Calculated properties

Q: What does GGA-PBEsol give for indium monoantimonide-I (+1.6% biaxial strain in the (110) plane, other dimensions held)?
A: The strain-induced change in total energy is 4.258 meV atom⁻¹ and the mean in-plane stress (negative in compression) is 1.543 GPa.

Q: What does r²SCAN give for tetragonal Pb5GeSe3S3 (P4/mmm)?
A: The bulk modulus B0 is 54 GPa.

Task: estimate the EAM (force field) result for tetragonal AgCu8 (I4/mmm) (remark: without LO-TO splitting).
Answer: highest optical phonon frequency at Γ 262 cm⁻¹

Task: estimate the r²SCAN result for Sn4GeSi7 (P3m1).
Answer: average volume per atom 24.8 Å3/atom

Task: estimate the HLE17 result for monoclinic In2HfSiO7 (Cm).
Answer: calculated Eg (direct) 3.763 eV

Task: estimate the GGA-PBEsol result for orthorhombic BaAu2HfSe4 (I222).
Answer: min. optical phonon freq. at Γ (imag. as negative) 25.30 cm⁻¹

Q: What does LDA give for monoclinic C6H9N3Se2 (P2_1) (remark: doubtful: it includes the strain energy of another functional's geometry)?
A: The ΔHf is -0.13 eV/atom.

Task: estimate the PBEsol+DMFT result for monoclinic MnPtSe4 (C2/m).
Answer: calculated VBM–CBM gap 0.00 eV

Task: estimate the TASK result for triclinic CaBeP2Te3Se3 (P1).
Answer: calculated VBM–CBM gap 1.54 eV

Task: estimate the EV93 result for tetragonal UGeO4 (I4_1/amd).
Answer: maximum local spin moment 1.991 μB

Q: What does GGA-PBEsol give for Rb3N (Pm-3m)?
A: The density of states within about 0.2 eV of the Fermi energy is 1.410 states/eV per atom, the average Fermi velocity is 1.757 10⁵ m/s, the Hill-averaged shear modulus GH is 2.73 GPa, the polycrystalline Young's modulus (Hill) is 7.44 GPa, the second-order elastic constant C11 is 11.91 GPa and the second-order elastic constant C12 is 7.78 GPa.

Q: What does GGA-PBEsol give for tetragonal Ni3FePt4 (P4/mmm)?
A: The second-order elastic constant C13 is 190.7 GPa, the second-order elastic constant C33 is 319.6 GPa, the second-order elastic constant C44 is 131.9 GPa, the maximum local spin moment is 2.902 μB, the Poisson's ratio (Voigt–Reuss–Hill average) is 0.310 and the polycrystalline P-wave velocity is 4.881 km/s.